Computed values

r2SCAN meta-GGA gives an O atom (bonded to 2 Ga and 2 Zn at 1.89 to 2.15 Å) in amorphous InGaZnO4 cooled from the melt at 270 K/ps (quenched, defect-free, sample ID 7) (remark: such values missed their lab check; a learned potential made the glass) an electric quadrupole coupling constant C_Q of the O-17 nucleus of -2.39 MHz and an electric field gradient asymmetry parameter of 0.59.